{"compound": "w-aluminum nitride", "system": "Tc_{Al} center, charge -1, spin 5/2, about C3v symmetry, nucleus: Al with 4 N at 1.84 to 1.90 Å, 3.15 Å from the atom with the most spin, mean of 3 alike", "method": "DD-PBE0 on HSE06 geometries", "e²qQ/h of ²⁷Al [MHz]": -2.66, "spin-up minus spin-down electron count in the atom's Voronoi cell [electrons]": 0.014}